{"compound": "D03 triiron silicide", "method": "DFT-HSE06", "calculated band gap [eV]": 0.00, "measured": "band gap = 0 eV (metallic, no gap)"}
{"compound": "Ba5CuZn4", "space_group": "P4/mmm", "method": "WC", "density of states within about 0.2 eV of the Fermi level [states/eV per atom]": 0.756}
{"compound": "SrMoO3", "space_group": "Imma", "method": "DFT-PBEsol", "remark": "doubtful", "density of states within about 0.2 eV of the Fermi level [states/eV per atom]": 0.385}
{"compound": "NiSi", "space_group": "Pmmn", "system": "+3.38% shear strain between [001] and [010]", "method": "DFT (LDA)", "calculated band gap [eV]": 0.00, "measured": "unstrained NiSi (Pnma): band gap = 0 eV (metallic, no gap)"}